formula & space group & case & method & remark & result \\
\hline
Ca3Ni7Ge2 & R-3m & - & HSEsol & - & volume 14.7 Å³/atom \\
RbSnBi & P63mc & Pb substituting for Sn, 1 in 8 & DFT (r2SCAN) & - & substitution energy -0.06 eV \\
BaGd2O4 & Fd-3m & neutral Ba vacancy, 28-atom cell, from the pure elements & hybrid DFT (HSE06) & doubtful: it includes the strain energy of another functional's geometry & defect formation energy 9.38 eV \\
Au2InSn & R3m & (11-20) surface, 5.9 Å film & DFT (PBEsol) & - & mean distance to the nearest neighbour 2.720 Å; distance between the film's outermost nuclei 4.147 Å; shortest distance between two atoms 2.687 Å \\